Computed values

* TaNbC2 (Cm), -4.5% axial strain in the [100] direction: GGA-PBE largest C–ligand distance in the first coordination shell 2.250 angstrom, mean lateral strain ε_lat 1.244 %
* Ag2ZnC4N4S4 (C2/c), -0.75% axial strain in the [100] direction: GGA-PBEsol largest C–ligand distance in the first coordination shell 1.178 angstrom, mean lateral strain ε_lat 0.352 %
* SnSi3CGe3 (Cm), +2.4% axial strain in the [001] direction: GGA-PBE largest C–ligand distance in the first coordination shell 1.932 angstrom, mean lateral strain ε_lat -0.460 %
* Si3Ge2C3 (Cmm2), biaxially strained by -0.75% in the (001) plane: GGA-PBE largest C–ligand distance in the first coordination shell 2.080 angstrom, perpendicular strain ε_⊥ along the (001) normal 0.538 %
* Zr2CSi (Pmmn), pressurized to 3 GPa: r²SCAN largest C–ligand distance in the first coordination shell 2.568 angstrom, (V − V_0)/V_0 -1.918 %
* KLaC2O6 (Cm), +3% biaxial strain in the (001) plane: GGA-PBEsol largest C–ligand distance in the first coordination shell 1.322 angstrom, perpendicular strain ε_⊥ along the (001) normal -2.573 %
* BC2N (P2221): GGA-PBE largest C–ligand distance in the first coordination shell 1.578 angstrom
* Si3C2Ge (Imm2), +1.6% axial strain in the [100] direction: GGA-PBEsol largest C–ligand distance in the first coordination shell 1.944 angstrom, mean lateral strain ε_lat -0.319 %
* Si5C3Ge2 (Imm2), pressurized to 3 GPa: LDA largest C–ligand distance in the first coordination shell 1.972 angstrom, (V − V_0)/V_0 -2.230 %
* PbSiC2 (Pmm2): rev-vdW-DF2 largest C–ligand distance in the first coordination shell 1.509 angstrom